Task: estimate the DFT-PBEsol result for a single Ru adatom on the Cu(111) surface alloy with 25 at.% Co in the outermost layer (remark: a lower site may have been missed; the added element's arrangement is assumed).
Answer: place-exchange energy with a surface atom -1.235 eV